Calculated properties

r2SCAN gives a (110) slab of orthorhombic Ge2PrRu in Cmcm a workfunction of 3.11 eV.

r2SCAN gives a (11-20) slab of rhombohedral Cu6GaGe in R-3m a workfunction of 4.83 eV.

r²SCAN+rVV10 predicts that a (0001) slab of hexagonal S6Ta3Ti in P6322 has a workfunction of 3.09 eV.

r2SCAN gives a (112) slab of tetragonal Hf2Ni in I4/mcm (non-spin-polarized) a workfunction of 3.78 eV.